Formula, Space group, Method, Remark, Effective mass of electrons [m_0]
Cu4LiNa3S4, C2/m, r2SCAN+D3(BJ), -, 0.19
BeHg3S4, P-43m, GLLB-SC, -, 0.13
Ga3InMg2O8, R-3m, DFT-PBEsol, -, 0.27
Ba3GeS4O, R3m, mBEEF, -, 0.67
AgAuAs2O4, Pm, optB88-vdW, -, 0.57
Sc8S5O7, C2, BEEF-vdW, -, 1.01
BrCaNSr, R-3m, SCAN+rVV10, -, 0.54
BeZn3Te2S2, C2, TASK, doubtful, 0.31